Si(001)-(2×1):H surface (termination intact outside the sites involved), gain peak (mostly the symmetric Ge-H stretch of GeH3 bonded to Ge) in the infrared difference spectrum (after less before, reacting groups only, field normal to the surface, 20 cm-1 line width) of the step Ge2H6(g) → GeH3* + GeH3* (at the two atoms of one dimer (bare Si and bare Ge)), lateral cell size 2.4 nm² by r2SCAN+rVV10 (remark: not checked against measurements; the product may have lower forms) → gain in integrated IR intensity per cell, taken as that of one line of matching height 58 km/mol
amorphous SiO2 with 4.1 OH per nm², gain peak (mostly the bend of OH bonded to Si) in the infrared difference spectrum (after less before, reacting groups only, field normal to the surface, 20 cm-1 line width) of the step O-H* + Si(nPr)(OMe)3 → O-Si(OMe)3* + C3H8, 1.5 nm² cell by r2SCAN+rVV10 (remark: not checked against measurements; one small patch, and a learned potential made the glass; the product may have lower forms) → gain in integrated IR intensity per cell, taken as that of one line of matching height 42 km/mol
β-Si₃N₄(0001) with no adsorbed species, gain peak (mostly the symmetric C-H stretch of CH3 bonded to N) in the infrared difference spectrum (after less before, reacting groups only, field normal to the surface, 20 cm-1 line width) of the step SiMe3(NMe2) → SiMe3* + NMe2*, lateral cell size 1.5 nm² by r2SCAN+rVV10 (remark: not checked against measurements; the product may have lower forms) → gain in integrated IR intensity per cell, taken as that of one line of matching height 46 km/mol
Mo(110)-(2×1)-O with O in threefold hollows at half-monolayer coverage, gain peak (mostly the up-and-down vibration of H bonded to three Mo) in the infrared difference spectrum (after less before, reacting groups only, field normal to the surface, 20 cm-1 line width) of the step H2 → H* + H* (H2 dissociates at a bond to H), lateral cell size 1.1 nm² by r2SCAN+rVV10 (remark: not checked against measurements; the product may have lower forms) → gain in integrated IR intensity per cell, taken as that of one line of matching height 2.9 km/mol
pristine α-Al₂O₃(0001), gain peak (mostly the antisymmetric deformation of CH3 bonded to Si; the highest in wavenumber of 3 such) in the infrared difference spectrum (after less before, reacting groups only, field normal to the surface, 20 cm-1 line width) of the step SiMe3Cl → SiMe3* + Cl*, lateral cell size 1.4 nm² by r2SCAN+rVV10 (remark: not checked against measurements; other bonds also changed, which the equation doesn't show; the product may have lower forms) → gain in integrated IR intensity per cell, taken as that of one line of matching height 1.5 km/mol
Ru(0001) (clean), gain peak (mostly the symmetric C-H stretch of CH2 bonded to N and Ru) in the infrared difference spectrum (after less before, reacting groups only, field normal to the surface, 20 cm-1 line width) of the step NMe2* → MeN=CH2* + H* (earlier: NMe2 is adsorbed alone), lateral cell size 1.0 nm² by r2SCAN+rVV10 (remark: not checked against measurements; the product may have lower forms) → gain in integrated IR intensity per cell, taken as that of one line of matching height 12 km/mol